Simulation summary

a-SiO2 surface at a coverage of 4.1 OH/nm², band of the Si-O stretch of OH bonded to Si (3 modes per cell) at the reacting site before the step O-H* + O-Hf(OH)3* → (O)2Hf(OH)2* + H2O (earlier: HfCl4 binds at O-H and loses Cl as HCl, then H2O replaces the grafted group's Cl with OH, releasing HCl (three times)), simulation cell of 1.5 nm² by r²SCAN+rVV10 (remark: one small patch, and a learned potential made the glass) => mean length of the stretching bonds 1.607 Å, Cartesian force constant between the bond's two atoms (along the bond) 30.0 eV/Å², share of the named motion in the band 75 %
bare Ru(0001), band of the symmetric C-H stretch of CH3 bonded to N (4 modes per cell) at the reacting site after the step Ti(NMe2)4 → Ti(NMe2)3* + NMe2*, 1.0 nm² cell by rev-vdW-DF2 (remark: the product may have lower forms) => mean length of the stretching bonds 1.113 Å
clean amorphous InGaZnO4 surface, band of the Al-O stretch of O bonded to Al, Ga and Zn (mixed with the Ga-O stretch of O bonded to Al, Ga and Zn; skeletal bend at Zn bonded to five O; one mode per cell) at the reacting site before the step AlMe2* → AlMe* + Me* (earlier: AlMe3 monomer dissociates at its bond to Me), simulation cell of 1.2 nm² by GGA-PBEsol (remark: one small patch, and a learned potential made the glass) => mean length of the stretching bonds 1.780 Å
bare Mo(110) surface, band of the symmetric Mo-Si stretch of SiH bonded to three Mo (one mode per cell) at the reacting site after the step SiH3(NiPr2) → SiH3* + NiPr2*, simulation cell of 1.1 nm² by rev-vdW-DF2 (remark: the product may have lower forms) => mean length of the stretching bonds 2.542 Å
(110)-oriented silicon with hydrogen surface termination outside the reaction site, band of the Si-H stretch of SiH bonded to three Si (2 modes per cell) beside the reacting site before the step Ge2H6(g) → GeH3* + GeH3* (at two bonded surface atoms (bare Ge and bare Ge)), simulation cell of 1.3 nm² by GGA-PBEsol => mean length of the stretching bonds 1.510 Å
β-Si3N4(0001) functionalized with NH2 at 6.0/nm² and NH at 6.0/nm², band of the symmetric Si-O stretch of O bonded to C and Si (mixed with the Si-C stretch of CH2 bonded to C and Si; skeletal bend at Si bonded to C, N and two O; the higher in wavenumber of 2 such; one mode per cell) at the reacting site after the step N-H* + Si(nPr)(OMe)3 → N-Si(nPr)(OMe)2* + MeOH, simulation cell of 1.5 nm² by GGA-PBEsol (remark: the product may have lower forms) => mean length of the stretching bonds 1.668 Å
hydroxyl-covered monoclinic HfO2(001) with 7.6 bridged OH groups per nm², band of the O-H stretch of hydrogen-bonded OH bonded to two Hf (the lower in wavenumber of 2 such; one mode per cell) at the reacting site after the step O-H* + O-HfCl3* → (O)2HfCl2* + HCl (earlier: HfCl4 binds at O-H and loses Cl as HCl; one surface proton had also moved), simulation cell of 1.1 nm² by GGA-PBEsol (remark: the product may have lower forms) => mean length of the stretching bonds 1.034 Å
(0001)-oriented α-Al2O3 with a hydroxylated surface (15.3 bridging OH sites/nm²), band of the antisymmetric Mo-O stretch of O bonded to two Al and Mo (mixed with the skeletal bend at Al bonded to six O; one mode per cell) at the reacting site before the step O-H* + (O)2MoF4* → (O)3MoF3* + HF (earlier: MoF6 binds at O-H and loses F as HF, then the grafted group loses F as HF to another O-H), simulation cell of 1.4 nm² by GGA-PBEsol => mean length of the stretching bonds 1.849 Å
bare Rh(111), band of the antisymmetric C-H stretch of CH3 bonded to N (2 modes per cell) at the reacting site before the step NMe2* + H* → HNMe2 (earlier: HNMe2 dissociates at a bond to H), 1.0 nm² cell by r²SCAN+rVV10 => mean length of the stretching bonds 1.097 Å, Cartesian force constant between the bond's two atoms (along the bond) 28.7 eV/Å²